DFT results

| compound | case | functional | remark | net Ir growth per cycle (300 °C) [atoms/nm²] | net Ir growth per cycle (400 °C) [atoms/nm²] |
|---|---|---|---|---|---|
| thermal ALD of Ir on Ir(211) from IrCp(CO)2, then O3, then H2 | doses: 10 Pa for 2 s then 100 Pa for 10 s then 100 Pa for 10 s, with 5 s purges | a mean-field microkinetic model on r2SCAN+rVV10//rev-vdW-DF2 (worse than guessing on published processes) | this model missed its lab check; every site acts as a step edge in the model; the precursor already loosens a ligand as it lands; the model has no sink for the precursor's carbon, so any that stays limits growth; self-limited growth | 11 | 7.2 |